Computed values

| formula | space group | system | method | work function [eV] |
|---|---|---|---|---|
| Sc$_{4}$Ru$_{2}$ZnGa | P4/mmm | (113) surface | DFT (r2SCAN) | 3.57 |
| Ti$_{2}$TaN$_{3}$ | C2/m | (131) surface | DFT (r2SCAN) | 2.83 |
| Cs$_{3}$Sc$_{8}$Zr$_{4}$O$_{8}$N$_{8}$ | P321 | (0001) surface | DFT (r2SCAN) | 2.14 |
| Mo$_{3}$N$_{4}$ | R-3m | (0001) surface | DFT (r2SCAN) | 7.30 |
| Ru$_{4}$ZnAl$_{2}$Sn | P4/mmm | (211) surface | r²SCAN+rVV10 | 4.40 |
| Ti$_{4}$Al$_{2}$ON | P-3m1 | (10-10) surface | DFT (r2SCAN) | 3.78 |
| Li$_{3}$Nb$_{2}$WO$_{6}$ | P-1 | (001) surface | DFT (r2SCAN) | 5.23 |
| Cr$_{2}$GeO$_{6}$ | Pmn2$_{1}$ | (010) surface | DFT (r2SCAN) | 8.00 |
| Pt$_{2}$B | P-3m1 | (20-21) surface | r²SCAN+rVV10 | 5.44 |
| TiNb$_{3}$SiS$_{4}$ | I4/mcm | (100) surface | DFT (r2SCAN) | 5.40 |
| B82 Ni$_{2}$In | - | (11-23) surface, ISPIN = 1 | DFT (r2SCAN) | 4.37 |
| NaLa3Te4 | P63/mmc | (0001) surface | r²SCAN+rVV10 | 2.19 |